Computed values

Formula	Symmetry	Theory	Remark	Result
PdPbF4	I4/mcm	DFT-r2SCAN	-	upper limit of the phonon spectrum 551 1/cm; highest LO phonon frequency at Γ 543 1/cm; average phonon frequency 218 1/cm; Debye temperature from the mean phonon frequency 419 K; maximum phonon gap width Δω_max 85 1/cm; energy of zero-point lattice vibrations 40.6 meV per atom
ThNaKF6	P-3	DFT-r2SCAN	-	upper limit of the phonon spectrum 482 1/cm; highest LO phonon frequency at Γ 482 1/cm; average phonon frequency 222 1/cm; Debye temperature from the mean phonon frequency 426 K; maximum phonon gap width Δω_max 8 1/cm; energy of zero-point lattice vibrations 41.3 meV per atom
AuAsTeO6	P-31c	DFT-r2SCAN	has imaginary modes; may be too low, without LO-TO splitting	upper limit of the phonon spectrum 694 1/cm
LiMoO2	R-3m	r2SCAN+U	-	upper limit of the phonon spectrum 642 1/cm; average phonon frequency 343 1/cm; Debye temperature from the mean phonon frequency 657 K; maximum phonon gap width Δω_max 14 1/cm; energy of zero-point lattice vibrations 63.7 meV per atom; specific heat at constant volume at 298 K 0.579 kJ/(kg K)
ZrFeF6	P-1	r2SCAN+U	-	upper limit of the phonon spectrum 647 1/cm; highest LO phonon frequency at Γ 647 1/cm; average phonon frequency 259 1/cm; Debye temperature from the mean phonon frequency 497 K; maximum phonon gap width Δω_max 79 1/cm; energy of zero-point lattice vibrations 48.2 meV per atom
Hf3Si2	P4/mbm	DFT-r2SCAN	-	upper limit of the phonon spectrum 418 1/cm; average phonon frequency 206 1/cm; Debye temperature from the mean phonon frequency 395 K; maximum phonon gap width Δω_max 141 1/cm; energy of zero-point lattice vibrations 38.3 meV per atom; specific heat at constant volume at 298 K 0.191 kJ/(kg K)
Ta2MnS6	C2/m	r2SCAN+rVV10	may be too low, without LO-TO splitting	upper limit of the phonon spectrum 410 1/cm
In2MgCu2S5	Cm	DFT-r2SCAN	-	upper limit of the phonon spectrum 396 1/cm; highest LO phonon frequency at Γ 396 1/cm; average phonon frequency 201 1/cm; Debye temperature from the mean phonon frequency 385 K; maximum phonon gap width Δω_max 30 1/cm; energy of zero-point lattice vibrations 37.3 meV per atom
Tb2Te4O11	C2/c	DFT-r2SCAN	-	upper limit of the phonon spectrum 817 1/cm; highest LO phonon frequency at Γ 817 1/cm; average phonon frequency 328 1/cm; Debye temperature from the mean phonon frequency 628 K; maximum phonon gap width Δω_max 81 1/cm; energy of zero-point lattice vibrations 60.9 meV per atom
C20H20MnN2O8	P-1	r2SCAN+rVV10	-	upper limit of the phonon spectrum 3507 1/cm; highest LO phonon frequency at Γ 3504 1/cm; average phonon frequency 1105 1/cm; Debye temperature from the mean phonon frequency 2119 K; maximum phonon gap width Δω_max 1352 1/cm; energy of zero-point lattice vibrations 205.5 meV per atom
ordered Ba1.5Sr0.5Sn	Ibam	DFT-r2SCAN	may be too low, without LO-TO splitting	upper limit of the phonon spectrum 141 1/cm
FeB	Cmcm	DFT-r2SCAN	-	upper limit of the phonon spectrum 820 1/cm; average phonon frequency 415 1/cm; Debye temperature from the mean phonon frequency 796 K; maximum phonon gap width Δω_max 130 1/cm; energy of zero-point lattice vibrations 77.2 meV per atom; specific heat at constant volume at 298 K 0.534 kJ/(kg K)